First-principles data

triclinic CaMn₂P₄O₁₄ in No. 1 / r²SCAN+U and HSE06 / frequency ω of the strongest infrared-active mode 996 cm^-1 / highest infrared intensity among the vibrational modes 3014 km/mol / sum of IR intensities 19229 km/mol / highest LO frequency of the IR-active modes 1298 cm^-1
monoclinic Sn₂Mg₂AsP₃ in No. 5 / r²SCAN+rVV10 and r²SCAN / frequency ω of the strongest infrared-active mode 332 cm^-1 / highest infrared intensity among the vibrational modes 581 km/mol / sum of IR intensities 2903 km/mol / highest LO frequency of the IR-active modes 385 cm^-1
triclinic GaPdF₆ in No. 2 / r²SCAN and HSE06 / frequency ω of the strongest infrared-active mode 534 cm^-1 / highest infrared intensity among the vibrational modes 644 km/mol / sum of IR intensities 2443 km/mol / highest LO frequency of the IR-active modes 652 cm^-1
orthorhombic InBiS₃ in No. 62 / r²SCAN+rVV10 and r²SCAN / frequency ω of the strongest infrared-active mode 131 cm^-1 / highest infrared intensity among the vibrational modes 872 km/mol / sum of IR intensities 2869 km/mol / highest LO frequency of the IR-active modes 313 cm^-1
inverse spinel Al₂NiO₄ in No. 74 / PBEsol+U / frequency ω of the strongest infrared-active mode 472 cm^-1 / highest infrared intensity among the vibrational modes 848 km/mol / sum of IR intensities 5030 km/mol / highest LO frequency of the IR-active modes 801 cm^-1
GaRuO4 in P21/c / r²SCAN and PBEsol+U / frequency ω of the strongest infrared-active mode 572 cm^-1 / highest infrared intensity among the vibrational modes 2075 km/mol / sum of IR intensities 10339 km/mol / highest LO frequency of the IR-active modes 729 cm^-1
Mg2(PO4)Cl in Pna21 / DFT-r2SCAN / frequency ω of the strongest infrared-active mode 1052 cm^-1 / highest infrared intensity among the vibrational modes 763 km/mol / sum of IR intensities 4435 km/mol / highest LO frequency of the IR-active modes 1136 cm^-1
m-ZrLi₂O₃ / DFT-r2SCAN / frequency ω of the strongest infrared-active mode 265 cm^-1 / highest infrared intensity among the vibrational modes 871 km/mol / sum of IR intensities 5772 km/mol / highest LO frequency of the IR-active modes 809 cm^-1
monoclinic Cr₂P₄O₁₃ in No. 14 / r²SCAN+U and HSE06 / frequency ω of the strongest infrared-active mode 935 cm^-1 / highest infrared intensity among the vibrational modes 1647 km/mol / sum of IR intensities 18261 km/mol / highest LO frequency of the IR-active modes 1350 cm^-1
cubic Al₃Li₄Ge₃O₁₂I in No. 218 / DFT-r2SCAN / frequency ω of the strongest infrared-active mode 822 cm^-1 / highest infrared intensity among the vibrational modes 5529 km/mol / sum of IR intensities 12492 km/mol / highest LO frequency of the IR-active modes 907 cm^-1
Ag2ZrTeO6 in R-3 / DFT-r2SCAN / frequency ω of the strongest infrared-active mode 643 cm^-1 / highest infrared intensity among the vibrational modes 2858 km/mol / sum of IR intensities 10729 km/mol / highest LO frequency of the IR-active modes 773 cm^-1
CaAlO(BO3) in Ccc2 / DFT-r2SCAN / frequency ω of the strongest infrared-active mode 1248 cm^-1 / highest infrared intensity among the vibrational modes 1014 km/mol / sum of IR intensities 4937 km/mol / highest LO frequency of the IR-active modes 1389 cm^-1